First-principles data

Ti2ZnGe3, (110) surface slab, roughly 8 angstroms thick, using the ordered phase's crystallographic axes by vdW-DF-cx → work function φ 4.11 eV
(101) tetragonal IrPtSn4 surface (P4/mmm), 14.8 Å thick layer by BLYP → work function φ 3.78 eV
ScAgZn2 (Fm-3m), (110) surface, 18.0 Å film by HSE06 → work function φ 3.90 eV
(101) tetragonal Fe5Co4Pd surface (P4/m), 10.4 Å thick layer by r2SCAN → work function φ 4.13 eV
BaRhPdSb2, (100) surface slab, ~9 Å thick, indexed on the ordered crystal's axes, outermost Rh replaced by Ir by mBEEF → work function φ 4.00 eV
MgAg4Al2 (R-3m), (0001) surface, 20.8 Å film by r2SCAN+rVV10 (remark: doubtful) → work function φ 3.98 eV
(0001) hexagonal Cu2Sn3 surface (P63/mmc), 18.8 Å thick layer by r2SCAN+rVV10 → work function φ 4.44 eV
Pt2SnBi (P-6m2), (11-20) surface, 10.6 Å film by r2SCAN+SOC → work function φ 4.53 eV
LaH2Cl, V_La (q = 0) center in a sheet, cell size N_atoms = 72 by WC (remark: doubtful: the cell's symmetry or starting geometry may have kept it from a lower structure) → work function φ 5.11 eV
(001) orthorhombic Ag2ZnF5 surface (Cmcm), 15.9 Å thick layer by HSE06 → work function φ 7.53 eV
(100) orthorhombic LaFe2PN surface (Cmcm), 3.7 Å thick layer by r2SCAN → work function φ 3.30 eV
U2RhC2 (I4/mmm), (001) surface, 6.2 Å film by PBEsol+SOC → work function φ 3.21 eV